Simulation summary

cubic ZnS(110)/cubic CuCl(110) heterojunction by r²SCAN+rVV10 with dielectric-dependent hybrid r²SCAN band edges (remark: not checked against measurements) => valence-band edge of ZnS above that of CuCl -0.81 eV, conduction-band edge of ZnS above that of CuCl 0.10 eV
Al3Pt deposited on amorphous HfO2 by r²SCAN (remark: a learned potential made the glass; this method failed a lab check: effective work function on HfO₂) => Φ_m,eff 3.468 eV
Fe(110) on a polar orthorhombic hafnia-type HfO2(210) substrate by r²SCAN+rVV10 with HSE06 band edges => E_c − E_F at the interface 2.28 eV
Amm2 BaTiO3(010) on I-42m Cu2WS4(001) by r²SCAN+rVV10 => work of separation 0.34 J m-2, shortest interatomic distance across the interface 3.05 Å, interface dipole Δ 0.16 eV
Im-3m Ta(110) on P63/mmc Ti(10-10) by r²SCAN+rVV10 => work of separation 4.52 J m-2, shortest interatomic distance across the interface 2.51 Å, ΔΦ (Ta relative to Ti) 0.97 eV
HfSi2 on 4H-SiC(000-1) by r²SCAN with HSE06 band edges (remark: this method failed its lab check) => E_c − E_F at the interface 1.69 eV, E_F − E_v at the interface 1.45 eV
hexagonal Hf(10-11)/cubic Cu3NbSe4(110) interface by r²SCAN+rVV10 => shortest interatomic distance across the interface 2.57 Å, interface dipole Δ -1.41 eV
rhombohedral Sb2Te3(0001)/antiperovskite K3OI(100) interface by r²SCAN+rVV10 => work of separation 0.61 J m-2, shortest interatomic distance across the interface 2.06 Å, interface dipole Δ 2.20 eV
F-terminated diamond(100) contacted by V3Ir by r²SCAN with HSE06 band edges (remark: this method failed its lab check) => E_c − E_F at the interface 0.83 eV, E_F − E_v at the interface 4.47 eV
I4/mcm CuAl2(110) on P-3m1 SrZn2As2(0001) by r²SCAN+rVV10 (remark: this method failed a lab check: work of separation) => work of separation 1.18 J m-2
half-Heusler YPtSb(110)/tetragonal Pb2ZrTiO6(100) [perovskite (110)] heterojunction by r²SCAN+rVV10 with HSE06 band edges => valence-band edge of YPtSb above that of Pb2ZrTiO6 2.90 eV
monoclinic Ta2Te3(20-1)/orthorhombic SrCO3(101) interface by r²SCAN+rVV10 => shortest interatomic distance across the interface 3.08 Å, interface dipole Δ 0.15 eV